DFT results

rev-vdW-DF2 run on reaction of adsorbed Al(CH3)2 with adsorbed MoBr4 to form adsorbed Al(CH3)2Br and MoBr3 on Mo(110) (remark: this method missed its lab check; only an estimate, as no saddle converged; a reactant or product has no intact minimum) finished: activation energy Ea (reference: reactants adsorbed separately) = 0.79 eV
r2SCAN+rVV10//rev-vdW-DF2 run on reaction Ru(cymene)(tmm)* + O* → Ru(cymene)* + CH2C(CH2)CH2O* on Ru(0001), cymene: p-cymene, tmm: trimethylenemethane (remark: the same calculation in rev-vdW-DF2 missed its lab check; the path may rise further; only an estimate, as no saddle converged) finished: activation energy Ea (reference: reactants adsorbed separately) = 1.28 eV